Q: What does LAK on r²SCAN geometries give for an O atom (bonded to 1 In, 1 Ga and 1 Zn; 3.24 Å from the defect) at an O vacancy holding one H (charge -1; as H on metal; the missing O was bonded to 2 Ga and 1 Zn; nearest metals Ga at 1.9 Å, Zn at 2.5 Å, Ga at 2.9 Å, Ga at 3.1 Å and In at 3.6 Å) in amorphous InGaZnO4 (a-InGaZnO4) (remark: such values missed their lab check; a learned potential made the glass; metals trap two of the electrons, and in HSE06 such forms are almost never as stable as charge +1; includes a lasting rearrangement of the glass)?
A: The electric quadrupole coupling constant C_Q of the O-17 nucleus is 5.77 MHz.

Task: estimate the PBEsol ΔSCF on r²SCAN+rVV10 geometries result for a Si atom (in C4H11O2Si; bonded to 2 O and C, and to O of the surface) of the adsorbed product of the step O-Si(nPr)(OMe)2* + H2O → O-Si(nPr)(OH)(OMe)* + MeOH (earlier: Si(nPr)(OMe)3 binds at O-H and loses OMe as MeOH) on amorphous SiO2 with 4.1 OH per nm² (coverage 0.69 per nm²) (remark: not checked against measurements; one small patch, and a learned potential made the glass; the surface is metastable, as it has a lower form; the product may have lower forms).
Answer: core-level Si 2p3/2 binding-energy shift (relative to Si bonded to 3 O and C in gaseous Si(nPr)(OMe)3) 0.29 eV